Simulation summary

Within r2SCAN ΔSCF, a Zn atom (neighbours O at 1.91, 1.99, 2.00 and 2.10 Å; nearest metal Zn at 2.84 Å) in amorphous oxide of In and Zn in the atomic ratio 1:2 (pristine, quenched model 4) (remark: not checked against measurements; a learned potential made the glass) is found to have a core-level Zn 2p binding-energy shift (relative to its element's mean in the defect-free film) of 0.07 eV.

Within HSE06 ΔSCF on r2SCAN geometries, a Zn atom (neighbours O at 1.93, 2.11, 2.14 and 2.48 Å; H at 1.64 Å; nearest metal Ga at 2.82 Å; 1.64 Å from the defect) at an O vacancy holding two H (charge 0; as two H on metals; the missing O was bonded to 3 In and 1 Zn; nearest metals Zn at 2.3 Å, In at 2.3 Å, In at 2.4 Å, In at 2.5 Å and In at 3.0 Å) in amorphous In-Ga-Zn oxide (In:Ga:Zn = 1:3:6) (remark: not checked against measurements; a learned potential made the glass) is found to have a core-level Zn 2p binding-energy shift (relative to its element's mean in the defect-free film) of 0.31 eV.